Calculated properties

PET-OMAD-S (machine-learned potential) run on Al2PAs (R3m) finished: formation energy = -0.5 eV per atom
MACE-MPA-0+D3(BJ) (machine-learned potential) run on InGa2AsSb2 (Cm) finished: shear modulus (Hill average) = 22.43 GPa, Young's modulus (Hill average) = 58.63 GPa, Poisson's ratio (Hill average) = 0.307, Vickers hardness (empirical estimate) = 3.387 GPa, longitudinal speed of sound in a polycrystal = 3.811 km/s, transverse speed of sound in a polycrystal = 2.012 km/s
SevenNet-0 (machine-learned potential) run on Pt3PdSi4 (Pm), +2.4% shear strain between [001] and [100] finished: energy relative to the unstrained cell = 1.475 meV/atom, shear stress = 1.279 GPa
PBEsol+D3(BJ) run on tetragonal Ge2SiC (P-4m2), (100)-plane biaxial strain: -2% finished: density of states within about 0.2 eV of the Fermi level = 0.065 states/eV per atom